Simulation summary

C at the O position paired with Mg at the Si position (C(O)–Mg(Si)) in α-quartz silica (charge 0, spin 1, about C1 symmetry, nucleus: O with 2 Si at 1.62 Å, 2.97 Å from the atom with the most spin) was studied in HSE06 (remark: the ground state is unsure), where its Np↑ − Np↓ in the atom's PAW sphere equals 0.009 electrons.